Calculated properties

the transition state of the gas-phase reaction WCl5 + Si(NH2)4 → W(NHSi(NH2)3)Cl4 + HCl (doublet path, step 1 of 2; second reactant: a molecular model of an amino group; surface modeled: silicon nitride) was studied in ωB97X-V (remark: another of the model's groups binds in the highest saddle, which may lie too low), where its abs(ν_imag) equals 54 1/cm, its tungsten–nitrogen interatomic distance for the additional bond joining the reactants equals 2.21 Å, its Mayer bond index of the additional W–N bond joining the two reactants equals 0.65, its chlorine–silicon interatomic distance for the additional bond joining the reactants equals 3.24 Å, its Mayer bond index of the additional Cl–Si bond joining the two reactants equals 0.15 and its net Hirshfeld charge on the first reactant moiety equals -0.39 e.

the activated complex through which SiH2Cl2 and AlH3 exchange ligands in the gas phase to form SiH3Cl and AlH2Cl (on the singlet surface) was studied in ωB97X-D3(BJ), where its abs(ν_imag) equals 265 1/cm, its silicon–aluminum interatomic distance for the additional bond joining the reactants equals 2.89 Å, its Mayer bond index of the additional Si–Al bond joining the two reactants equals 0.20 and its net Hirshfeld charge on the first reactant moiety equals 0.00 e.